crystal; symmetry; system; functional; remark; net spin on the atom (in its Voronoi cell) [electrons]
monoclinic HfO₂; -; V(O)-W(Hf) associate, charge -2, spin 1, on the O site with 3 Hf at a mean 2.08 Å, about C1 symmetry, nucleus: W with 4 O at 2.06 to 2.18 Å and 2 Hf at 2.75 to 2.77 Å, part of the defect and with the most spin; PBEsol on HSE06 geometries; the ground state is unsure; 1.143
4H-SiC; P63mc; Hg on Si's site, 4H polytype, charge 0, spin 1, on the hexagonal site of Si, about Cs symmetry, nucleus: Si with 4 C at 1.84 to 1.88 Å, 1.84 Å from the atom with the most spin; r2SCAN on HSE06 geometries; -; -0.001